| Formula | Case | Method | Remark | ⁶⁷Zn quadrupole coupling constant (C_Q) [MHz] |
|---|---|---|---|---|
| a-InGaZnO$_4$ (cooling rate 3 K/ps) | Zn atom (bonded to 4 O; to 5 O without the defect; 2.57 Å from the defect) at interstitial H (charge -1; as a hydroxyl; nearest metals Ga at 2.3 Å, Zn at 2.5 Å, Zn at 2.6 Å, In at 3.0 Å and Zn at 3.1 Å) | HSE06 on r2SCAN geometries | such values missed their lab check; a learned potential made the glass; it may ionize in a larger cell; metals trap two of the electrons, and in HSE06 such forms are almost never as stable as charge +1 | 20.4 |